Calculated properties

Sc3Pt7Si4 (C2/m) was studied in r2SCAN meta-GGA, where its optical dielectric constant (real part, 633 nm) equals 6.4 and its imaginary part of the relative permittivity at 633 nm equals 19.
rhombohedral CuMnIn4Se8 (R3m, No. 160) was studied in r2SCAN+rVV10, where its relative change in magnetic moment per unit volumetric strain, (dM/M)/(dV/V) equals 0.50 and its bulk modulus −V(∂P/∂V) equals 65.9 GPa.
Within r2SCAN meta-GGA, orthorhombic Ca8Ga2Al (Immm, No. 71) is found to have a mean atomic volume of 30.5 Å^3/atom.
Within r2SCAN meta-GGA, tetragonal CaNi2In2 (P4/nmm, No. 129) is found to have a mean atomic volume of 19.9 Å^3/atom.
Ba3Ca2Bi4 (C2/m) was studied in HSE06 hybrid DFT, where its calculated band gap Eg equals 0.00 eV.
Within r2SCAN meta-GGA, hexagonal ErCo4B (P6/mmm, No. 191) is found to have a minimum Co–B interatomic distance of 2.04 Å, a distance between nearest cobalt atoms of 2.41 Å, a minimum Er–B interatomic distance of 2.88 Å and a minimum Er–Co interatomic distance of 2.88 Å.
Within r2SCAN meta-GGA, orthorhombic K2B2Se3O10 (Pnma, No. 62) is found to have a bandgap (r2SCAN, SOC not included) of 4.62 eV.
orthorhombic HfIr6Ga5 (Immm, No. 71) was studied in r2SCAN meta-GGA, where its Bader volume averaged over Hf sites equals 11.2 Å^3, its Bader volume averaged over Ir sites equals 18.5 Å^3 and its Bader volume averaged over Ga sites equals 10.3 Å^3.
Within r2SCAN meta-GGA, Ta6VAl (Pm-3) is found to have an orbital-resolved DOS at EF for Ta 5d (eV⁻¹ per Ta atom) of 0.84, an orbital-resolved DOS at EF for V 3d (eV⁻¹ per V atom) of 1.39 and an orbital-resolved DOS at EF for Al 3p (eV⁻¹ per Al atom) of 0.12.
Within HSE06 hybrid DFT, HgCdTe2 (R3m) is found to have a calculated band gap Eg of 0.59 eV.
tetragonal Au2Zn2Bi (I4/mmm, No. 139) was studied in r2SCAN meta-GGA, where its E_f equals -0.10 eV atom⁻¹.
Pd6Au2B (Fm-3m) was studied in r2SCAN meta-GGA, where its orbital-resolved DOS at EF for Pd 4d (eV⁻¹ per Pd atom) equals 0.20, its orbital-resolved DOS at EF for Au 5d (eV⁻¹ per Au atom) equals 0.12 and its orbital-resolved DOS at EF for B 2p (eV⁻¹ per B atom) equals 0.092.
Within r2SCAN meta-GGA, rhombohedral LaAu9Sn2 (R-3m, No. 166) is found to have an electronic density of states N(EF) with SO coupling of 0.45 per eV per atom.
Within r2SCAN meta-GGA, tetragonal Sc3Rh5Si2 (P4/mbm, No. 127) is found to have an interband ε2 at 3 eV of 14 and an interband ε2 at 5 eV of 10.
Within r2SCAN meta-GGA, cubic ordered Mg0.5Zn0.5Rh (Fm-3m, No. 225) is found to have a shear modulus of 73.1 GPa, a Young's modulus E of 190 GPa, a Poisson ratio (ν) of 0.30, a theoretical density of 8.80 g/cm^3, a bulk modulus −V(∂P/∂V) of 160 GPa and a universal anisotropic index of 0.52.
orthorhombic Sc7Ni2S2 (Imm2, No. 44) was studied in r2SCAN meta-GGA, where its shear modulus equals 45.8 GPa, its Young's modulus E equals 117 GPa, its Poisson ratio (ν) equals 0.28, its theoretical density equals 4.01 g/cm^3, its bulk modulus −V(∂P/∂V) equals 87.5 GPa and its universal anisotropic index equals 0.21.
Within r2SCAN meta-GGA, Er4NiGa12 (Im-3m) is found to have a Bader volume averaged over Er sites of 15.7 Å^3, a Bader volume averaged over Ni sites of 14.9 Å^3 and a Bader volume averaged over Ga sites of 18.7 Å^3.
Within r2SCAN meta-GGA, double perovskite La2CuIrO6 (P-1, No. 2) is found to have a shear modulus of 32.2 GPa, a Young's modulus E of 90.1 GPa, a Poisson ratio (ν) of 0.40, a theoretical density of 8.32 g/cm^3, a bulk modulus −V(∂P/∂V) of 142 GPa and a universal anisotropic index of 3.2.
Within r2SCAN meta-GGA, orthorhombic RbKCuF4 (Cmcm, No. 63) is found to have a m(Cu) of 0.77 μB.
Within r2SCAN meta-GGA, orthorhombic Nb2MoSb (Ama2, No. 40) is found to have a ⟨q_Bader⟩(Nb) of 0.57 e, a ⟨q_Bader⟩(Mo) of -0.19 e and a ⟨q_Bader⟩(Sb) of -0.95 e.
Within r2SCAN+U, triclinic Mn3OF5 (P1, No. 1) is found to have a free-carrier plasma frequency of 0.58 eV, a Fermi-surface rms average of vF of 0.88 ×10⁵ m/s, a figure of merit ρ0λ of 143 ×10⁻¹⁶ Ω m², a smallest intraband plasma frequency of 0.43 eV, a plasma frequency along the direction where it is highest of 0.76 eV and a product of bulk resistivity and mean free path (ρ0λ) along the optimal axis of 91.8 ×10⁻¹⁶ Ω m².
Within HSE06 hybrid DFT, triclinic AgNb2F12 (P-1, No. 2) is found to have a maximum magnitude of the atomic-sphere moment μ(Ag) of 0.67 μB.
orthorhombic TbRuGe (Pnma, No. 62) was studied in r2SCAN meta-GGA, where its Tb 5d orbital occupancy per atom equals 2.2, its barycentre of the filled part of the Tb 5d band referenced to the Fermi energy equals -2.27 eV, its Ru 4d orbital occupancy per atom equals 7.5, its barycentre of the filled part of the Ru 4d band referenced to the Fermi energy equals -2.02 eV, its Ge 4s orbital occupancy per atom equals 1.3 and its barycentre of the filled part of the Ge 4s band referenced to the Fermi energy equals -9.03 eV.
Within r2SCAN+U, Rb2LiNpCl6 (C2/m) is found to have a m(Np) of 3.69 μB.
Within r2SCAN meta-GGA, orthorhombic Ca3CuAl4 (Pmmn, No. 59) is found to have an optical dielectric constant (real part, 633 nm) of -3.9 and an imaginary part of the relative permittivity at 633 nm of 19.
Rb2LiTlBr5 (Cmc21) was studied in r2SCAN+rVV10, where its E_f equals -1.48 eV atom⁻¹.
Within r2SCAN+rVV10, monoclinic CsRb3Ag2Sb2 (Pm, No. 6) is found to have a Sb 5s orbital occupancy per atom of 1.7, a mean energy of the filled antimony 5s states measured from the valence band edge of -8.03 eV, a Sb 5p orbital occupancy per atom of 4.5 and a mean energy of the filled antimony 5p states measured from the valence band edge of -0.81 eV.
Within r2SCAN meta-GGA, hexagonal YFe3Si2 (P6_3/mmc, No. 194) is found to have a DOS at EF of 0.45 per eV per atom.
Within r2SCAN meta-GGA, cubic Ni3CrTe4 (P-43m, No. 215) is found to have a minimum Ni–Te interatomic distance of 2.50 Å and a minimum Cr–Te interatomic distance of 2.58 Å.
Ba4NpTa3O12 (Im-3m) was studied in r2SCAN meta-GGA, where its magnetization M equals 0.00 μB/atom.
Within r2SCAN meta-GGA, orthorhombic Na2SnGeO4 (Pmn2_1, No. 31) is found to have a mean atomic volume of 14.6 Å^3/atom.
triclinic C28H28CoN2O12 (P-1, No. 2) was studied in r2SCAN+rVV10, where its distance to the convex hull equals 163 meV per atom, its cohesive energy of the solid equals 5.06 eV atom⁻¹ and its theoretical density equals 1.77 g/cm^3.